[r²SCAN] tetragonal Be2CuAlTe4 [I-42m]: bulk modulus = 58 GPa
[GGA-PBEsol] tetragonal Cr4Mg [I4/m], on the lattice of Cr4Al: bulk modulus = 233 GPa